Calculated properties

Crystal  Space group  Theory  Remark  Mixing energy relative to K₂HN and Ag₂HN in the R3m structure [meV/atom]
KAgHN  R3m  PBE  doubtful: the cell and its end members may not have kept one structure  -113.3
KAg₃H₂N₂  #160  PBE  doubtful: the cell and its end members may not have kept one structure  117.3